a single Mo adatom on monolayer h-BN under 1.5% of biaxial tension by transition-state theory on r²SCAN+rVV10 (remark: this method missed its lab check on barriers; a barrier under about 0.01 eV isn't resolved; the prefactor is assumed, and may be tenfold off; only a scale, as the barrier is under 3 kT) → hopping rate per path in the easiest direction at 25 °C 5.5e+12 s⁻¹, hopping rate per path in the easiest direction at 100 °C 7.1e+12 s⁻¹, hopping rate per path in the easiest direction at 250 °C 1e+13 s⁻¹, hopping rate per path in the easiest direction at 400 °C 1.3e+13 s⁻¹
a single Ni adatom on Au(111) under 3% of biaxial tension by transition-state theory on RPBE with r²SCAN+rVV10's prefactor (remark: not checked against measurements; functionals disagree on its spin; only a scale, as the barrier is under 3 kT) → hopping rate per path in the easiest direction at 250 °C 3.4e+11 s⁻¹, hopping rate per path in the easiest direction at 400 °C 5.9e+11 s⁻¹
isolated Ag adatom on Cu(111) under 3% biaxial compressive strain by transition-state theory on RPBE with r²SCAN+rVV10's prefactor (remark: not checked against measurements; only a scale, as the barrier is under 3 kT) → hopping rate per path in the easiest direction at 25 °C 4.2e+11 s⁻¹, hopping rate per path in the easiest direction at 100 °C 5.2e+11 s⁻¹, hopping rate per path in the easiest direction at 250 °C 6.5e+11 s⁻¹, hopping rate per path in the easiest direction at 400 °C 7.4e+11 s⁻¹
Bi monomer on Ir(100) by transition-state theory on RPBE with r²SCAN+rVV10's prefactor (remark: the same calculation in r2SCAN+rVV10 missed its lab check on barriers) → hopping rate per path in the easiest direction at 25 °C 0.0046 s⁻¹, hopping rate per path in the easiest direction at 100 °C 3.9 s⁻¹, hopping rate per path in the easiest direction at 250 °C 8600 s⁻¹, hopping rate per path in the easiest direction at 400 °C 610000 s⁻¹
a single Sn adatom on monolayer WSe2 by transition-state theory on rev-vdW-DF2 with r²SCAN+rVV10's prefactor (remark: the same calculation in r2SCAN+rVV10 missed its lab check on barriers) → hopping rate per path in the easiest direction at 25 °C 1.4e+07 s⁻¹, hopping rate per path in the easiest direction at 100 °C 1.1e+08 s⁻¹, hopping rate per path in the easiest direction at 250 °C 1.1e+09 s⁻¹, hopping rate per path in the easiest direction at 400 °C 4.1e+09 s⁻¹
adsorbed Co monomer on a pseudomorphic Ag double layer on Mo(110) by transition-state theory on RPBE with r²SCAN+rVV10's prefactor (remark: not checked against measurements; a lower site may have been missed; probably depends on the cell's size; the added element's arrangement is assumed) → hopping rate per path in the easiest direction at 25 °C 2e+09 s⁻¹, hopping rate per path in the easiest direction at 100 °C 8.8e+09 s⁻¹, hopping rate per path in the easiest direction at 250 °C 4.8e+10 s⁻¹, hopping rate per path in the easiest direction at 400 °C 1.2e+11 s⁻¹
C monomer on Rh(100) by transition-state theory on r²SCAN+rVV10 (remark: this method missed its lab check on barriers; the program warned about an electronic state) → hopping rate per path in the easiest direction at 25 °C 3.5e-12 s⁻¹, hopping rate per path in the easiest direction at 100 °C 2.7e-07 s⁻¹, hopping rate per path in the easiest direction at 250 °C 0.098 s⁻¹, hopping rate per path in the easiest direction at 400 °C 120 s⁻¹
Co monomer on Ni(100) by transition-state theory on r²SCAN+rVV10 with RPBE's prefactor (remark: this method missed its lab check on barriers) → hopping rate per path in the easiest direction at 25 °C 1.4 s⁻¹, hopping rate per path in the easiest direction at 100 °C 470 s⁻¹, hopping rate per path in the easiest direction at 250 °C 340000 s⁻¹, hopping rate per path in the easiest direction at 400 °C 1.3e+07 s⁻¹